Calculated properties

[rev-vdW-DF2] clean Si(111)-2×2 with adatoms, band of the Si-Si stretch of SiH3 bonded to Si (mixed with the Si-Si stretch of SiH2 bonded to two Si; motion of the slab's own bonds; one mode per cell) at the reacting site after the step Si2H6(g) → Si2H5* + H* (at an adatom and the nearest rest atom (bare Si and bare Si)), 1.5 nm² cell (remark: the product may have lower forms): mean length of the stretching bonds = 2.353 Å